Task: estimate the r2SCAN+rVV10 result for polar orthorhombic (Pca21) Hf0.5Zr0.5O2 with Ca on 3.12% of the cation sites and compensating vacancies on 1.56% of the O sites ((001) film at +3% biaxial strain, one quasi-random Zr16Hf15CaO63 cell) (remark: not checked against measurements).
Answer: a lattice parameter 5.411 Å, lattice constant b 5.196 Å and unit-cell edge c 5.001 Å